Simulation summary

r2SCAN+rVV10 run on vacancy-compensated Mg-doped HfO2 in the antipolar Pbca structure, 3.12% Mg on cation sites, 1.56% V_O on O sites, on a (111) polar-phase template at +3% epitaxial strain, in its own energetically favored orientation, one Hf31MgO63 quasirandom configuration finished: effective coordination number of Mg = 5.6, mean bond length of Mg = 2.157 Å, effective coordination number of Hf = 6.7, mean bond length of Hf = 2.148 Å, effective coordination number of O = 3.4, mean bond length of O = 2.148 Å
r2SCAN+rVV10 run on P21/c ZrO2 with 3.12% of the cations replaced by Mg, charge-balanced by O vacancies at 1.56% site concentration, on a (001) polar-phase template at +3% epitaxial strain, in its own energetically favored orientation, one Zr31MgO63 quasirandom configuration finished: effective coordination number of Mg = 5.6, mean bond length of Mg = 2.122 Å, effective coordination number of Zr = 6.6, mean bond length of Zr = 2.143 Å, effective coordination number of O = 3.4, mean bond length of O = 2.145 Å
r2SCAN+rVV10 run on Mg-doped wurtzite ZnO with Mg on 50% of cation sites, confined to alternate (0001) planes, σ = 0, Zn24Mg24O48 supercell finished: effective coordination number of Mg = 4.0, mean bond length of Mg = 1.962 Å, effective coordination number of Zn = 4.0, mean bond length of Zn = 1.975 Å, effective coordination number of O = 4.0, mean bond length of O = 1.969 Å
r2SCAN+rVV10 run on ZnO (wurtzite), Mg content 66.7% of cation sites, (0001) film, in-plane biaxial strain -2%, a single quasi-random Mg32Zn16O48 configuration finished: effective coordination number of Mg = 4.0, mean bond length of Mg = 1.951 Å, effective coordination number of Zn = 4.0, mean bond length of Zn = 1.964 Å, effective coordination number of O = 4.0, mean bond length of O = 1.955 Å
r2SCAN+rVV10 run on antipolar orthorhombic (Pbca) Hf0.5Zr0.5O2 with Mg on 3.12% of the cation sites and compensating vacancies on 1.56% of the O sites, clamped to the polar phase's (001) plane at +2% biaxial strain, in its own lowest orientation, one quasi-random Zr16Hf15MgO63 cell finished: effective coordination number of Mg = 5.8, mean bond length of Mg = 2.151 Å, effective coordination number of Hf = 6.7, mean bond length of Hf = 2.139 Å, effective coordination number of Zr = 6.7, mean bond length of Zr = 2.160 Å